| Crystal | Space group | System | Functional | Remark | Surface formation energy [J/m2] |
|---|---|---|---|---|---|
| CdInPSe | R3m | (11-20) facet, 10.5 Å thick film | LDA | doubtful: it includes the strain energy of another functional's geometry | 0.59 |
| Tl2CO3 | C2/m | (001) facet, 19.2 Å thick film | TM | doubtful: it includes the strain energy of another functional's geometry | 0.16 |
| Fr2NiCl6 | Fm-3m | (110) facet, 14.5 Å thick film | PET-MAD-S 1.6 (machine-learned potential) | - | 0.18 |
| BaPtTe | P63/mmc | (11-20) facet, 6.9 Å thick film | GGA-PBEsol | - | 0.66 |
| V2TiO5 | Cmcm | (001) facet, 4.9 Å thick film | PET-OMat-S (machine-learned potential) | - | 1.21 |
| CrIr5 | P-62m | (10-10) facet, 16.2 Å thick film | SevenNet-l3i5 (machine-learned potential) | - | 3.15 |
| BaPd4Ge4 | I4/m | (001) surface, 4.8 Å film | GGA-PBEsol | - | 0.76 |
| YPt2GaGe | P4/nmm | (100) facet, 8.3 Å thick film | GGA-PBEsol | - | 1.32 |
| RuIr2Si2 | P-3m1 | (11-20) facet, 11.9 Å thick film | HSE | doubtful: it includes the strain energy of another functional's geometry | 2.37 |
| BaZn3Ga | I4mm | (100) facet, 4.5 Å thick film | LDA | doubtful: it includes the strain energy of another functional's geometry | 0.89 |
| ZnO | Pnma | (001) facet, 5.2 Å thick film | GGA-PBEsol | - | 0.46 |
| LiAuS2 | C2/m | (100) facet, 10.1 Å thick film | MS0 | - | 0.19 |
| Hf2Ti2BiSb | I4mm | (100) facet, 4.0 Å thick film | HISS | doubtful: it includes the strain energy of another functional's geometry | 1.70 |
| Ta4Mo3 | C2/m | (100) facet, 10.1 Å thick film | EAM (force field) | - | 2.57 |
| Zn7Al | I4/mmm | (100) surface, 7.7 Å film | HSE | doubtful: it includes the strain energy of another functional's geometry | 0.99 |
| CuInS2 | Pna21 | (010) facet, 15.5 Å thick film | PET-OMat-S (machine-learned potential) | - | 0.38 |
| CeRu4Sn6 | I-42m | (001) facet, 14.6 Å thick film | HSE | doubtful: it includes the strain energy of another functional's geometry | 1.59 |
| FeNiZn2 | P4/mmm | (110) facet, 7.4 Å thick film | LDA | doubtful: it includes the strain energy of another functional's geometry | 2.54 |
| W4Mn | I4/m | (100) surface, 6.9 Å film | HSE | doubtful: it includes the strain energy of another functional's geometry | 3.25 |
| BaAg2 | P6/mmm | (11-20) facet, 12.0 Å thick film | PET-MAD-S 1.6 (machine-learned potential) | - | 0.65 |
| Ir2B3 | P63/mmc | (10-10) surface, 5.4 Å film | r2SCAN+D3(BJ)-ATM | - | 1.88 |
| ScPd2Ga | Fm-3m | (110) facet, 15.6 Å thick film | HSE | doubtful: it includes the strain energy of another functional's geometry | 1.26 |
| Ta4NbGe3 | I4/mcm | (001) facet, 11.4 Å thick film | r²SCAN | - | 1.90 |
| ErCo2Ge2 | I4/mmm | (100) surface, 7.8 Å film | GGA-PBEsol | - | 1.87 |
| Cu6InSn | P-6m2 | (11-20) facet, 8.1 Å thick film | r²SCAN | - | 1.13 |
| Pt5NiGe3 | Amm2 | (010) facet, 11.5 Å thick film | HSE | doubtful: it includes the strain energy of another functional's geometry | 1.42 |
| TaCo2Al | Fm-3m | (110) surface, 4.2 Å film | HISS | doubtful: it includes the strain energy of another functional's geometry | 2.65 |
| CaPd4P2 | P42/mnm | (001) surface, 3.7 Å film | GGA-PBEsol | - | 1.35 |
| ZrFe4Si2 | P42/mnm | (100) facet, 3.4 Å thick film | r²SCAN | doubtful | 2.31 |
| gamma′-TaCo3 | - | (311) facet, 6.5 Å thick film | r²SCAN | doubtful: it includes the strain energy of another functional's geometry | 2.79 |
| CdZn3S2Te2 | P3m1 | (11-20) facet, 8.3 Å thick film | HSE | - | 0.23 |
| TiPd2Sn | I4/mmm | (100) facet, 4.3 Å thick film | rev-vdW-DF2 | doubtful: it includes the strain energy of another functional's geometry | 1.41 |